Calculated properties

* MoOBr2 on the (321) surface of molybdenum: rev-vdW-DF2 (remark: this method missed its lab check; a pose with a barely broken bond is lower; some starts fell apart, so it may be short-lived) Ead (negative = bound) -6.45 eV, reaction energy to form it from solid molybdenum and gaseous HBr, H2O and H2 -5.52 eV
* CH2NH2(a) → CH2(a) + NH2(a) on the (110) face of CsCl-prototype RuSi terminated by both Ru and Si: rev-vdW-DF2 (remark: the barrier may be too low, as DFT didn't follow the whole path) C-N bond length in the transition state (breaking bond) 2.56 Å, ν_imag of the transition state (magnitude, slab frozen) 89 1/cm, Bader charge on the adsorbate in the transition state (net) -0.80 e, ΔE_ZPE‡ for the forward reaction -0.16 eV
* the reaction SiClCH3* → CH3* + SiCl* on Si-terminated Mo3Si(110): RPBE//rev-vdW-DF2 (remark: not checked against measurements) ΔE_rxn (species adsorbed separately) 0.11 eV
* bare Ru(0001), reaction RuO4 → RuO3* + O* at a full inhibitor layer of bis(dimethylamino)dimethylsilane (bound by SiMe2(NMe2)2 → SiC6H17N2* + ½ H2; 1.9 per nm²), 1.57 nm² cell: r2SCAN+rVV10 (remark: not checked against measurements; other bonds change too; the inhibitors move aside, over an unknown barrier) final-state energy with products adsorbed, relative to reactants at infinite separation -5.75 eV
* α-cristobalite SiO2(101) with 4.9 single silanols per nm², band of the Mo-O stretch of O bonded to Mo and Si (mixed with the Si-O stretch of O bonded to Mo and Si; one mode per cell) at the reacting site before the step O-MoCl4* + NH3 → O-MoCl3(NH2)* + HCl (earlier: MoCl5 binds at O-H and loses Cl as HCl), 1.6 nm² cell: r2SCAN+rVV10 average bond length for the stretching mode 1.791 Å, longitudinal Cartesian force constant between the bonded atoms 28.7 eV/Å², portion of the band attributable to the stated motion 54 %
* vacuum-separated HfO2 (011) slab containing 8 cation planes and constructed from the non-centrosymmetric orthorhombic structure (space group Pca2_1), polar axis along c, clean surfaces, labeled by the as-cut polarization: r2SCAN+rVV10 (remark: not checked against measurements; the film left that phase as it relaxed, and what it became depends on the search; the k-mesh can miss a band edge) IE (positive polar face) 6.15 eV, IE of the P⁻ face 6.15 eV, χ (P⁺ surface) 1.75 eV, electron affinity E_vac − EC on the side with negative bound polarization charge 1.75 eV, computed E_gap (counting any surface states) 4.40 eV
* hafnium zirconate (HfZrO4) (No. 4), P_i defect, ordered alloy, elemental reference states for all atomic chemical potentials: r2SCAN with HSE06 band edges (remark: a lower state may be missing; not checked against measurements) formation energy with the Fermi level at midgap 4.27 eV, favoured charge state with the Fermi energy at the middle of the band gap 3 e
* polar Pca2₁ phase of Hf0.5Zr0.5O2 with 3.12 cat.% Ca and compensating vacancies on 1.56% of O sites, biaxially strained (+1%) (111) film, single Zr16Hf15CaO63 SQS, coherent polarization reversal through the tetragonal structure: DFT-r2SCAN (remark: not checked against measurements) energy barrier for polarization reversal 41.0 meV per formula unit, energy difference between the reversed and initial states at fixed dopant positions 12.8 meV per formula unit, half of the polarisation reversal 2P_s along the c-axis 44.9 μC/cm2